F-43m AlAs with [Ge_As] = 1.4×10²¹ cm⁻³ (6.25% of As sites), periodically doped with neutral impurities, r2SCAN cell parameters from before doping by r²SCAN (remark: not checked against measurements) -> SOC-induced change in E_VBM − EF (undoped host, rigid-band approximation, same hole concentration) 0.087 eV
β-Ga2O3 (space group C2/m) doped with 6.3×10²⁰ cm⁻³ Ce substituting for 1.67% of the Ga, periodic dopant array (neutral), site among 6 O, lattice not relaxed for doping (undoped r2SCAN) by r²SCAN (remark: not checked against measurements; dopant states pin the Fermi level, so the carrier count is an estimate) -> SOC correction to EF − EC in a rigid-band model of the pristine host at equal electron density 0.000 eV
BAs (F-43m) with Si on 1.56% of the As sites (5.7×10²⁰ cm⁻³), periodic array of neutral dopants, at the undoped r2SCAN lattice by r²SCAN (remark: not checked against measurements) -> SOC-induced change in E_VBM − EF (undoped host, rigid-band approximation, same hole concentration) 0.062 eV
Si-doped Zn2SnO4 (P4122), 6.25% Si_Zn, 1.5×10²¹ cm⁻³, ordered neutral dopants, site coordinated by 4 O, undoped-host r2SCAN lattice, point symmetry 2 by r²SCAN (remark: not checked against measurements; another form is close in energy, and other methods may prefer it) -> SOC correction to EF − EC in a rigid-band model of the pristine host at equal electron density -0.001 eV
F-43m AlSb with [Ge_Sb] = 1.1×10²¹ cm⁻³ (6.25% of Sb sites), periodically repeated neutral impurities, r2SCAN+rVV10 lattice of the pure host by r²SCAN (remark: not checked against measurements) -> SOC-induced change in E_VBM − EF (undoped host, rigid-band approximation, same hole concentration) 0.159 eV
F-43m GaSb with [C_Sb] = 1.1×10²¹ cm⁻³ (6.25% of Sb sites), periodically repeated neutral impurities, r2SCAN+rVV10 lattice of the pure host by r²SCAN (remark: not checked against measurements) -> SOC-induced change in E_VBM − EF (undoped host, rigid-band approximation, same hole concentration) 0.197 eV
Br-substituted In2O3 (Ia-3, 4.17% of the O sublattice, dopant concentration 1.9×10²¹ cm⁻³), periodically doped with neutral impurities, r2SCAN cell parameters from before doping by r²SCAN (remark: not checked against measurements) -> SOC correction to EF − EC in a rigid-band model of the pristine host at equal electron density -0.002 eV
GaAlAs2 (P-4m2) with S on 6.25% of the As sites (1.4×10²¹ cm⁻³), ordered alloy, periodic array of neutral dopants, at the undoped r2SCAN lattice by r²SCAN (remark: not checked against measurements) -> SOC correction to EF − EC in a rigid-band model of the pristine host at equal electron density -0.001 eV
In2O3 in the Ia-3 structure with 1.56% substitution of In by Ta (4.8×10²⁰ cm⁻³), ordered neutral dopants, site coordinated by 6 O, undoped-host r2SCAN lattice, point symmetry 2 by r²SCAN (remark: not checked against measurements; another form is close in energy, and other methods may prefer it) -> SOC correction to EF − EC in a rigid-band model of the pristine host at equal electron density -0.001 eV